{"formula": "PbBi", "sg": "P4/mmm", "case": "(110) surface, 7.3 Å film", "xc": "DFT (PBEsol)", "average nearest-neighbor distance [angstrom]": 3.368, "height difference between the highest and lowest nuclei in the film [angstrom]": 4.729, "minimum nearest-neighbour distance [angstrom]": 3.337}